Calculated properties

With B3PW91, we obtain for monoclinic YBi3Mo4N12 (C2, #5) a theoretical smallest direct gap of 2.292 eV. With DD-RSH-CAM, we obtain for monoclinic C3H6NSb (C2/c, #15) (under 1 GPa pressure) a theoretical smallest direct gap of 5.511 eV.